{"formula": "orthorhombic ordered Zn0.25Cd0.75Te", "sg": "Amm2", "xc": "HSE06", "remark": "doubtful: it includes the strain energy of another functional's geometry", "mixing enthalpy with respect to P42/mnm ZnTe and P42/mnm CdTe [meV/atom]": 9.822}
{"formula": "orthorhombic ordered Zn0.5Cd0.5Te", "sg": "Pmn21", "xc": "SevenNet-0 (machine-learned potential)", "mixing enthalpy with respect to P42/mnm ZnTe and P42/mnm CdTe [meV/atom]": 12.04}